Simulation summary

1. Nb3Fe (C2/m): PBEsol magnetic moment 0.06 μB/atom
2. Mg2NiO3 (No. 71), -1.5% [100] uniaxial strain, lateral dimensions fixed: r²SCAN magnetic moment 0.00 μB/atom
3. F6NaOs (No. 166): PBEsol magnetic moment 0.38 μB/atom
4. F6LiRu (No. 149), (11-20) in-plane biaxial strain of +3%: r2SCAN+D3(BJ) magnetic moment 0.38 μB/atom
5. CrF6Rb (No. 148): mBJ magnetic moment 0.12 μB/atom
6. MgMn3SeTe3 (C2): HSE06 magnetic moment 0.00 μB/atom
7. CoFeRhSi (No. 216), -2% [001] uniaxial strain: rev-vdW-DF2 magnetic moment 1.16 μB/atom
8. hexagonal Gd2O3 (P-3m1), +1.12% shear strain between [1-100] and [0001]: PBEsol magnetic moment 2.80 μB/atom
9. LaTi2InC (P4/mmm), on the lattice of LaTi2AlC: PBEsol magnetic moment 0.09 μB/atom
10. MoSe2Te2Zr (No. 10): r2SCAN+rVV10 magnetic moment 0.25 μB/atom
11. CrWPt8Pd2 (Fmmm): r²SCAN magnetic moment 0.19 μB/atom
12. CdMn2O6Sn (No. 146): LAK magnetic moment 0.80 μB/atom
13. Zr3Pt6Fe2Co (C2/m): BEEF-vdW magnetic moment 0.38 μB/atom
14. CrCuTe4 (No. 10): optPBE-vdW magnetic moment 0.44 μB/atom
15. Co2FeMg4 (No. 139), at the lattice parameters of FeCo2Al4: r²SCAN magnetic moment 0.44 μB/atom
16. Co2FeSi (Fm-3m), -1.2% uniaxial strain along [001]: OFR2 magnetic moment 1.42 μB/atom [experimental value: unstrained Co2FeSi (L2_1 Heusler, Fm-3m): saturation moment per atom 1.5 μB]
17. NaFeTiS4 (Cm), at 2.5 GPa: PBEsol magnetic moment 0.12 μB/atom
18. Fe2Ga3Mn (No. 65): r²SCAN magnetic moment 1.14 μB/atom
19. Ba2CoO2Se2Zn (No. 156), at the lattice parameters of Sr2CoZnO2Se2: HSE06 magnetic moment 0.38 μB/atom
20. tau-AlMn (No. 123), +1% [100] uniaxial strain: PBEsol magnetic moment 1.13 μB/atom
21. Co4NiPt (No. 191), external pressure of 9 GPa: HSE06 magnetic moment 1.53 μB/atom
22. Ni2VZn (No. 123), at the lattice parameters of VRu2Zn: LDA magnetic moment 0.24 μB/atom
23. Ta5Fe (P4/mmm): r2SCAN+SOC magnetic moment 0.10 μB/atom
24. CrIr3 (No. 221), (110) in-plane biaxial strain of +0.75%: r²SCAN magnetic moment 0.34 μB/atom
25. Co6LuScTi4 (No. 139): PBEsol+SOC magnetic moment 0.29 μB/atom
26. LaO6RuSr2 (No. 148): rSCAN (remark: not the ground state) magnetic moment 0.30 μB/atom
27. AgMnO2 (No. 12), (100) in-plane biaxial strain of +2%: HISS (remark: not the ground state) magnetic moment 1.00 μB/atom
28. Al4CuNiRh6 (No. 139), (100) in-plane biaxial strain of -0.75%: r²SCAN magnetic moment 0.16 μB/atom
29. CuO6V2 (No. 2): HSEsol magnetic moment 0.11 μB/atom
30. Hf6In3Nb2V (No. 65): HSE06 magnetic moment 0.19 μB/atom
31. Pd4Ni (Immm), on the lattice of Rh4Ni: rVV10 magnetic moment 0.45 μB/atom
32. AgCrSe4 (No. 10): PBEsol magnetic moment 0.00 μB/atom